MgY2S4 [P-6m2] (on the lattice of MgY2Se4) was studied in PBE (remark: without LO-TO splitting), where its highest-frequency Γ mode without LO–TO splitting equals 368 cm-1.

Within PBE+D3(BJ), Pt5S3Se7 [Cm] is found to have a D(E) averaged from about 0.4 eV below to about 0.4 eV above EF of 0.231 states/eV per atom.

Within rSCAN, γ-TiCu is found to have a D(E) averaged from about 0.2 eV below to about 0.2 eV above EF of 0.568 states/eV per atom and a Fermi-surface average of vF of 4.065 10⁵ m/s.

In the lab, FeCl2 (R-3m) shows an ordered moment of 4.2 μB (for Fe, 4.2 K). FeCl2 (iron(II) chloride) [C2/m] was studied in r2SCAN+rVV10 (remark: not the ground state), where its largest local spin magnetic moment μ_spin equals 3.591 μ_B.

Within PET-OMat-S (machine-learned potential), SrCaCu2O4 [P4/mmm] is found to have a volume of 13 Å³ per atom.

Within PBEsol, Li2TaNbO6 [R-3] (at 2 GPa) is found to have a conduction-band effective mass of 0.61 m_e.

Within LAK, Ga4Sn3Pb [I-42m] (at 1.5 GPa) is found to have a D(E) averaged from about 0.2 eV below to about 0.2 eV above EF of 0.435 states/eV per atom.

Zr4HfO10 [R-3m] (+2% biaxial strain in the (0001) plane, other dimensions held) was studied in PBEsol, where its mean nearest-neighbour distance equals 2.199 Å, its minimum first-shell distance around Hf equals 2.184 Å and its longest Hf bond length in the first coordination shell equals 2.224 Å.

Within PBEsol, TiSi2C2Sn [P3m1] (at 8 GPa) is found to have a relative volume variation of -4.937 %.

In3Ga2Sb5 [R3m] (+1.5% biaxial strain in the (0001) plane) was studied in MACE-MPA-0 (machine-learned potential), where its volume equals 34 Å³ per atom.

Pt5RuGe2Si [Pm] was studied in PBE, where its D(E) averaged from about 0.2 eV below to about 0.2 eV above EF equals 0.540 states/eV per atom.

Within PET-MAD-S 1.6 (machine-learned potential), In2NP [P-4m2] is found to have an elastic modulus C44 of 43.99 GPa, a Poisson's ratio (Voigt–Reuss–Hill average) of 0.325, a Vickers hardness HV from an empirical formula of 5.461 GPa, a longitudinal wave speed cL in a polycrystal of 4.971 km/s, a vt (polycrystal) of 2.529 km/s and a Debye temperature (elastic) of 310.0 K.